DFT results

SrMnZnSb in P4/nmm; GGA-PBEsol (remark: not the ground state); D(E) averaged from about 0.2 eV below to about 0.2 eV above E_F 0.589 states/eV per atom; spin polarization around the Fermi energy -27.80 %; shear modulus (VRH average) 11.93 GPa; E_Hill 32.99 GPa; elastic stiffness coefficient c11 63.41 GPa; elastic stiffness coefficient c12 40.41 GPa
LaScO3 in R-3c, lattice fixed to that of LaAlO3; GGA-PBEsol (remark: without LO-TO splitting); ω_max(Γ) 921 cm⁻¹
Nb2Co8NiTa in P3m1; GGA-PBEsol; net magnetization 0.1 μB per atom
C4H20B4Cl2N2O6 in P-1, uniaxial ε_[010] = +2.4%, ε_⊥ = 0; HSE06+D3; computed minimum direct band gap 5.477 eV